DFT results

| Formula | Case | Theory | Remark | Fragmentation energy at 0 K [eV] |
|---|---|---|---|---|
| gas-phase dissociation InCl2(NMe2)⁺ → InCl(NMe2)⁺ (as loosely held pieces) + Cl | - | ωB97M-V//ωB97X-D3(BJ) | not checked against measurements | 1.06 |
| gas-phase fragmentation [Ir(PH3)]⁺ → Ir⁺ + PH3 | - | ωB97M-V//ωB97X-D3(BJ) | not checked against measurements; a ground state's spin is unsure | 3.56 |
| gas-phase dissociation SbH2(NMe2)⁻ → SbH(NMe2) + H⁻ | - | ωB97M-V//ωB97X-D3(BJ) | not checked against measurements; the ion is at best metastable | 1.65 |
| the gas-phase dissociation Si2H4⁺ → Si2H3 + H⁺ | parent molecule: disilene | ωB97M-V//ωB97X-D3(BJ) | not checked against measurements | 8.89 |
| the gas-phase dissociation Si(O)H(OH)⁻ → SiO(OH) + H⁻ | - | ωB97M-V//ωB97X-D3(BJ) | not checked against measurements | 3.45 |
| gas-phase dissociation RuCpCl⁺ → RuCp + Cl⁺ | - | ωB97M-V//ωB97X-D3(BJ) | not checked against measurements | 10.04 |
| gas-phase dissociation Sn(OH)(OiPr)⁺ → Sn(OiPr) + OH⁺ | - | ωB97M-V//ωB97X-D3(BJ) | not checked against measurements | 8.28 |
| dissociation of gaseous HfF4(CO)⁻ into HfF4⁻ and CO | - | ωB97M-V//ωB97X-D3(BJ) | not checked against measurements | 1.01 |
| Cl⁻ + TiCl2(OCH2CF3) dissociation channel of isolated TiCl3(OCH2CF3)⁻ | - | ωB97M-V//ωB97X-D3(BJ) | not checked against measurements | 2.99 |
| gas-phase dissociation GeHEt⁺ → GeEt + H⁺ | - | ωB97M-V//ωB97X-D3(BJ) | not checked against measurements | 8.19 |
| formation of the F⁺ fragment ion from gaseous AlF2Br⁺ by neutral loss of AlFBr | - | ωB97M-V//ωB97X-D3(BJ) | not checked against measurements | 12.80 |
| gas-phase reaction MoCl4Br⁻ → MoCl3Br⁻ + Cl | - | ωB97M-V//ωB97X-D3(BJ) | not checked against measurements; far from the other functionals | 3.15 |
| gas-phase dissociation TaCpCl4⁺ → TaCpCl3⁺ + Cl | - | ωB97M-V//ωB97X-D3(BJ) | not checked against measurements | 0.45 |
| gas-phase dissociation SiMe2(OtBu)⁺ → SiMe2⁺ + OtBu | - | ωB97M-V//ωB97X-D3(BJ) | not checked against measurements | 5.81 |
| formation of the H⁺ fragment ion from gaseous GaH(OH)2⁺ by neutral loss of Ga(OH)2 | - | ωB97M-V//ωB97X-D3(BJ) | not checked against measurements | 6.28 |
| formation of Cl⁺ and RhHCl by cleavage of the rearranged molecular ion RhHCl2⁺ in the gas phase | - | ωB97M-V//ωB97X-D3(BJ) | not checked against measurements | 7.06 |
| the gas-phase dissociation MoCp(CO)3⁺ → Mo(CO)3 + Cp⁺ | - | ωB97M-V//ωB97X-D3(BJ) | not checked against measurements | 5.23 |
| the gas-phase dissociation Co(CO)(NO)(CNMe)⁺ → Co(CO)(NO)⁺ + CNMe | CNMe: methyl isocyanide | ωB97M-V//ωB97X-D3(BJ) | not checked against measurements; spin-contaminated | 2.27 |
| gas-phase dissociation InEtCl⁻ → InCl + C2H5⁻ | - | ωB97M-V//ωB97X-D3(BJ) | not checked against measurements | 2.74 |
| the gas-phase dissociation ZnF(OH)⁻ → Zn(OH) + F⁻ | - | ωB97M-V//ωB97X-D3(BJ) | not checked against measurements | 2.44 |
| gas-phase dissociation Al(MeCp)Me⁻ (rearranged) → Al(MeCp) + CH3⁻ | - | ωB97M-V//ωB97X-D3(BJ) | not checked against measurements | 1.99 |
| SnF⁻(g) → Sn⁻(g) + F(g) | - | ωB97M-V//ωB97X-D3(BJ) | not checked against measurements | 4.86 |
| gas-phase unimolecular decomposition of the InCl3(CO) cation to the InCl3 cation and neutral CO | - | ωB97M-V//ωB97X-D3(BJ) | not checked against measurements | 0.72 |
| gas-phase dissociation GeCl4(PMe3)⁻ → GeCl3(PMe3)⁻ (as loosely held pieces) + Cl | - | ωB97M-V//ωB97X-D3(BJ) | not checked against measurements | 1.71 |
| Cl⁻ + LaCl2 dissociation channel of isolated LaCl3⁻ | - | ωB97M-V//ωB97X-D3(BJ) | not checked against measurements | 3.16 |
| gas-phase dissociation GeF4(NH3)⁺ (in loosely held pieces) → GeF3(NH3) + F⁺ | - | ωB97M-V//ωB97X-D3(BJ) | not checked against measurements | 12.29 |
| gas-phase dissociation Se(OH)(OEt)⁺ → Se(OEt)⁺ + OH | - | ωB97M-V//ωB97X-D3(BJ) | not checked against measurements | 3.07 |
| gas-phase unimolecular decomposition of the Co(CO)(NO)(PF3) cation to the Co(CO)(PF3) cation and neutral NO | - | ωB97M-V//ωB97X-D3(BJ) | not checked against measurements; spin-contaminated | 0.94 |
| dissociation of gaseous RuCl2(OH)⁻ into RuCl2⁻ and OH | - | ωB97M-V//ωB97X-D3(BJ) | not checked against measurements | 2.76 |
| gas-phase dissociation MoO2Cl(OtBu)⁺ → MoO2Cl + OtBu⁺ (rearranged) | - | ωB97M-V//ωB97X-D3(BJ) | not checked against measurements | 0.05 |
| the gas-phase dissociation C5Me5H⁺ → C5Me5 + H⁺ | parent molecule: pentamethylcyclopentadiene | ωB97M-V//ωB97X-D3(BJ) | not checked against measurements | 9.73 |
| the gas-phase dissociation NbF4(NHMe)⁺ → NbF4⁺ + NHMe | - | ωB97M-V//ωB97X-D3(BJ) | not checked against measurements; the ion is at best metastable | 2.23 |